Compound	Space group	Case	Functional	Remark	Result
N in an interstitial site at the (111) twin boundary of MnP-structured NiSi	-	one impurity atom per 1.14 nm²	PBEsol	not checked against measurements; the cut leaves faces that lie above the crystal's plain ones	Rice-Wang change in the work of separation per solute atom (negative if embrittling) (solute at its most stable site on either fracture surface) -1.41 eV
CH3CH2CH3 adsorbed on the Co (0001) facet	-	-	rev-vdW-DF2	this method missed its lab check on binding energies	harmonic free energy of adsorption at 10 Pa (200 °C) 0.72 eV; harmonic free energy of adsorption at 10 Pa (300 °C) 0.94 eV; harmonic free energy of adsorption at 10 Pa (400 °C) 1.15 eV
the (112) twin boundary in monoclinic HfO2	-	-	r²SCAN	not checked against measurements	work of cleaving the perfect crystal on the boundary's planes 3.81 J/m²
single W atom on freestanding 1T-HfS2 monolayer with one S vacancy in the top S layer	-	landing site when arriving from above	r2SCAN+rVV10	-	Bader charge of W 0.06 e; Hirshfeld moment of W 0.00 μB; net spin moment 0 μB; shortest W-S distance 2.33 Å; shortest W-Hf distance 2.78 Å
amorphous InGaZnO4	-	O atom (bonded to 2 In and 1 Ga; 3.67 Å from the defect) at an O vacancy holding one H (charge -1; as H on metal; the missing O was bonded to 1 In, 1 Ga and 2 Zn; nearest metals Ga at 2.0 Å, In at 2.1 Å, Zn at 2.3 Å, Zn at 2.4 Å and In at 3.6 Å)	r²SCAN	such values missed their lab check; a learned potential made the glass; it may ionize in a larger cell; metals trap two of the electrons, and in HSE06 such forms are almost never as stable as charge +1	quadrupole coupling C_Q of ¹⁷O 5.40 MHz; field-gradient asymmetry η 0.62
4H-SiC with SiO2 films on its polar faces (model 3)	-	C dangling bond (backed by three Si) with added F (charge -2; 0.1 Å into the 4H-SiC from the interface at the C face (000-1) of 4H-SiC; nearest its centre are C at 0.7 Å, F at 0.7 Å and Si at 2.2 Å) in a stack	PBEsol on HSE06 geometries	atoms' shifts narrowly missed their lab check; one small model of the interface	initial-state C 1s binding-energy shift caused by the defect (one atom 3.6 Å from the defect's centre, the lower in value of 2 sorts there) -1.02 eV; initial-state C 1s binding-energy shift caused by the defect (one atom 3.6 Å from the defect's centre, the higher in value of 2 sorts there) -0.61 eV; initial-state C 1s binding-energy shift caused by the defect (one atom 3.7 Å from the defect's centre) -0.63 eV
electron-induced dipolar dissociation of gaseous SiH2F into F⁻ and SiH2⁺	-	-	ωB97M-V//ωB97X-D3(BJ)	not checked against measurements	thermochemical threshold energy at 0 K 10.96 eV
free-standing (101) slab of polar orthorhombic (Pca21) Hf0.5Zr0.5O2 with 8 cation layers	-	polar axis along c, alternating Hf and Zr planes, 1 H2O adsorbed on each surface and 1 H⁺ transferred from the positive to the negative surface per 37 Å² cell	one-shot HSE06 on r2SCAN+rVV10 orbitals and geometries	not checked against measurements; sensitive to the arrangement of H; the k-mesh can miss a band edge	ionisation energy (polarization's positive face) 7.00 eV; ionisation energy (polarization's negative face) 7.29 eV; electron affinity (polarization's positive face) 1.43 eV; electron affinity (polarization's negative face) 1.71 eV; calculated band gap (counting any surface states) 5.58 eV
the reaction CH3OH* + F* → CH3O* + HF* on Mo(321)	-	-	optB88-vdW//rev-vdW-DF2	not checked against measurements	reaction energy (each species adsorbed separately) 0.42 eV
quartz (SiO2)	P3_221	Mg(Si) center, total magnetic moment 0 μB for q = 0 and 1 μB for q = -1	HSE06	it has rearranged away from the named sites	mass-weighted displacement ΔQ between the charge states (0/-1) 13.57 amu^½ Å; largest displacement of an atom between the charge states (0/-1) 1.48 Å
gas-phase ion-pair formation e⁻ + Cu(CO)2 → Cu(CO)⁻ (as loosely held pieces) + CO⁺ + e⁻	-	-	PBE0-D3(BJ)//ωB97X-D3(BJ)	not checked against measurements; a ground state's spin is unsure	thermochemical threshold energy at 0 K 14.61 eV
reactant complex of the gas-phase reaction HfCp2Cl2 + Si(O)(OSiH3)2 → Hf(OSiCl(OSiH3)2)Cp2Cl	-	singlet; second reactant: a molecular model of a silanone, which is an Si=O; surface modeled: silica	ωB97X-D3(BJ)	-	Hf-Cl distance (bond that the reaction breaks) 2.52 Å; Hf-Cl Mayer bond order (bond that the reaction breaks) 0.65; Hf-O distance (bond that the reaction forms) 4.11 Å; Hf-O Mayer bond order (bond that the reaction forms) 0.00; Si-Cl distance (bond that the reaction forms) 2.35 Å; Si-Cl Mayer bond order (bond that the reaction forms) 0.51
Ru2Al3	I4/mmm	(100) top surface, current in that plane and perpendicular to [010], single crystal with fully diffuse surfaces	r2SCAN + a Boltzmann size-effect model	not checked against measurements; its bulk resistivity comes from a calculation that missed its lab check	square-wire resistivity at 295 K (5 nm wide) 105 μΩ cm; square-wire resistivity at 295 K (10 nm wide) 61.4 μΩ cm; square-wire resistivity at 295 K (20 nm wide) 40.1 μΩ cm
anatase-type TiO2 with a clean exposed (101) plane	-	ordered monolayer of the alcohol C18H38O (R-OH → RO* + H*, R = octadecyl, H* on a surface anion), packing density 5.17 molecules/nm², 2 per supercell	rev-vdW-DF2	this kind of calculation missed its lab check; protons moved, so the layer isn't quite the equation's product	monolayer thickness (from the uncoated surface's top atom to the molecules', not counting H) 21.4 Å
dissociative electron ionisation of isolated SnI3 to SnI2⁺ + I + 2e⁻ (cation rearranged)	-	-	r2SCAN-D4//ωB97X-D3(BJ)	not checked against measurements	thermochemical threshold energy at 0 K 9.83 eV
amorphous indium gallium zinc oxide with an atomic ratio of In:Ga:Zn = 3:1:1	-	In atom (with a share of the trapped electrons; neighbours O at 2.13, 2.14, 2.18 and 2.22 Å; nearest metal In at 3.24 Å; 1.91 Å from the defect) at an O vacancy (charge 0; the missing O was bonded to 3 In; nearest metals In at 1.9 Å, In at 1.9 Å, In at 2.0 Å, Ga at 3.5 Å and In at 3.8 Å)	r2SCAN ΔSCF	not checked against measurements; a learned potential made the glass	core-level In 3d binding-energy shift (relative to its element's mean in the defect-free film) 0.06 eV
the product complex of the gas-phase ligand exchange GaF3 + Al(CH3)3 → Ga(CH3)F2 + Al(CH3)2F	-	singlet	r2SCAN-D4//ωB97X-D3(BJ)	not checked against measurements	enthalpy at 298 K relative to the separated reactants -326.8 kJ/mol
reactant complex of the gas-phase reaction CoCp(CO)2 + Si(OH)(NH2)3 → Co(OSi(NH2)3)(CO)2 + CpH	-	singlet; second reactant: a molecular model of a silanol on nitride; surface modeled: silicon nitride	ωB97X-D3(BJ)	-	entropy at 298 K and 1 bar relative to the separated reactants -179.5 J/(mol K); total Hirshfeld charge on the first reactant's atoms 0.08 e
TiP	P6_3/mmc	-	rev-vdW-DF2	not checked against measurements	formation energy (from solid Ti and black phosphorus) -1.25 eV/atom
the gas-phase dissociative electron attachment e⁻ + RhOBr → RhBr + O⁻	-	-	ωB97M-V//ωB97X-D3(BJ)	not checked against measurements; unsure, as CCSD(T) disagrees	thermochemical threshold energy at 0 K 2.02 eV
wurtzite AlN with Ca on 8.33% of the cation sites and Zr on 8.33% of the cation sites	-	(0001) film at -2% biaxial strain, one quasi-random Al40Ca4Zr4N48 cell	r2SCAN+rVV10	not checked against measurements	lattice constant a 3.142 Å; lattice constant c 5.127 Å
BN	F-43m	P on B's site, in the growth that favours it most, with chemical potentials relative to the elements of 0 eV for P and -1.6 eV for B	r2SCAN with HSE06 band edges	an unsure finite-size correction; not checked against measurements	formation energy with Fermi level at valence band top (charge +2) -1.25 eV; formation energy with Fermi level in mid gap 4.54 eV
gas-phase reaction ScF3 → ScF2 + F	-	-	a collision-limit estimate on r2SCAN-D4//PBE0-D3(BJ)	not checked against measurements	log10 of an upper bound on the high-pressure rate constant in s⁻¹ (200 °C) -55.2; log10 of an upper bound on the high-pressure rate constant in s⁻¹ (300 °C) -42.6; log10 of an upper bound on the high-pressure rate constant in s⁻¹ (400 °C) -33.7
the gas-phase ion-pair formation e⁻ + CF3OH → CF2OH⁺ + F⁻ + e⁻	-	parent molecule: trifluoromethanol	r2SCAN-D4//ωB97X-D3(BJ)	not checked against measurements	thermochemical threshold energy at 0 K 9.89 eV
Mg/Ru(0001) (single adatom)	-	-	r2SCAN+rVV10	the program warned about an electronic state	energy in the hcp hollow less that in the fcc hollow -0.018 eV
AlNi	Pm-3m	step running along the [1-11] direction on the (110) facet, average over 10-fold coordinated Al atoms (neighbors within 2.98 Å) on the stepped (5 4 -1) surface with 10.5 Å wide terraces and unreconstructed single-layer steps	PBEsol	-	outward displacement from the bulk site (normal to the vicinal surface) 0.08 Å; mean change in its bond lengths from the bulk 0.7 %
amorphous Al2O3	-	reaction Al-O + H2 → Al-H + H-O of one molecule with one Al-O bond, at one 1.83 Å bond picked for a low transition state and for a low product, with the attacked Al bonded to 5 O, and the leaving O to 3 Al at angles of 118° and 148° to the bond	r2SCAN on r2SCAN+rVV10 geometries	not checked against measurements; a learned potential made the glass; other bonds change too; the search is unsure in glasses with a metal; includes a lasting rearrangement of the glass	energy of the molecule beside the bond before it reacts (relative to the free gas and the empty glass) 0.37 eV
ZrC	Fm-3m	Vac(C)× center	RPBE on r2SCAN geometries	not checked against measurements	formation energy (against diamond) 0.88 eV
Si4O5N2 on Si(001)	-	N atom (bonded to 1 H at 1.01 Å and 2 Si at 1.71 to 1.73 Å; 4.6 Å into the amorphous Si4O5N2 from the interface) in a stack	HSE06	one small model of the interface	intrinsic-atomic-orbital (IAO) charge of N (ground state) -1.07 e
gamma-InSe	R3m	B on Se's site, on the 3a site with 3 In neighbours at a mean 2.65 Å	DD-RSH-CAM	-	transition level above valence band (0/-1) 0.48 eV; transition level below conduction band (0/-1) 0.96 eV
monoclinic Ga2O3	-	Ni(Ga) center, charge -1, spin 1, on the Ga site with 6 O at a mean 2.00 Å, about Cs symmetry, nucleus: O with 3 Ga at 1.84 to 2.03 Å and 1 Ni at 2.06 Å, 2.06 Å from the atom with the most spin	PBEsol on HSE06 geometries	-	isotropic ¹⁷O hyperfine coupling a -21.1 MHz; axial ¹⁷O hyperfine coupling b (A∥ = a + 2b) -5.94 MHz; quadrupole coupling eQVzz/h of ¹⁷O -2.83 MHz; net spin on the atom (in its Voronoi cell) 0.063 electrons
Au(N2) → Au + N2 (gas phase)	-	-	PBE0-D3(BJ)//ωB97X-D3(BJ)	not checked against measurements	bond dissociation energy at 0 K 0.03 eV